DFT results

We ran r2SCAN+rVV10 on a Nb atom (bonded to 5 O, and to O of the surface) of intact adsorbed Nb(OEt)5 on low-cristobalite SiO₂ (101) facet terminated by single silanols at 4.9/nm² (surface concentration Γ = 0.61 nm⁻²) and found that its shortest Nb–O bond length is 1.88 Å, its maximum Nb–O bond length is 2.00 Å, its Nb(adsorbate)-O(surface) bond distance is 2.38 Å and its height along the surface normal, measured from the adsorbate-free slab's topmost heavy atom is 2.2 Å.